DFT results

Al2B3N5 [#44]; DFT-PBEsol; static ε_r 9
ordered Hf0.75Zr0.25S2 [#1]; DFT-PBEsol (remark: doubtful); static ε_r 24
fergusonite NbYO4; DFT-PBE; static ε_r 22
YInV2O8 [I-4]; DFT-PBEsol; static ε_r 19
SrMg3Se4 [Pm-3m]; DFT-PBEsol (remark: doubtful); static ε_r 35
TiGeO4 [#65]; DFT-PBE (remark: doubtful); static ε_r 146
SnF4 [#139]; PBE+D3(BJ); static ε_r 9
ordered AgBr0.75Cl0.25 [#221]; DFT-PBE; static ε_r 21
Zr2AsP3S12 [Pm]; DFT-r2SCAN; static ε_r 9
rock-salt MgS [Fm-3m]; DFT-PBEsol; static ε_r 15; vs experiment: static permittivity 11 (rock salt)
ordered Al0.25Ga0.75N [#221]; DFT-PBEsol (remark: doubtful); static ε_r 41
Mg3Zn3Te2Se4 [Cm]; DFT-PBEsol; static ε_r 9
ZnMg2S3 [#119]; DFT-PBEsol; static ε_r 7
Ga3AlP3As [#8]; DFT-PBEsol; static ε_r 13
ordered Cs0.5Rb0.5Cl [#123]; DFT-PBEsol; static ε_r 6
Cs2AgSbCl6 double perovskite [Fm-3m]; DFT-r2SCAN; static ε_r 12